First-principles data

Q: What does LDA give for Ge_Fe in awaruite (Ni₃Fe) (1 in 8)?
A: The density of states within about 0.4 eV of the Fermi level is 0.974 states/eV per atom, the spin polarisation near the Fermi level is -51.99 %, the net spin moment of the cell is 32.47 μB and the largest spin moment on one atom is 2.763 μB.

Task: estimate the PBEsol result for W_Sc in ScS [P6₃/mmc, hexagonal] (1 in 16).
Answer: density of states within about 0.4 eV of the Fermi level 0.458 states/eV per atom

Task: estimate the HSE12s result for As_Bi in BiNiF₆ [R-3, rhombohedral] (1 in 4) (remark: doubtful: it relaxed to a cell whose proportions differ from the given one's by over 8%).
Answer: density of states within about 0.4 eV of the Fermi level 0.059 states/eV per atom, spin polarisation near the Fermi level 99.90 %, net spin moment of the cell 6 μB and largest spin moment on one atom 1.781 μB

Q: What does HSE06 give for V_Ti⁰ (site 1 of 2) in HfZrTi₂Si₈ [Pmm2, orthorhombic] (48-atom cell)?
A: The density of states within about 0.4 eV of the Fermi level is 0.188 states/eV per atom.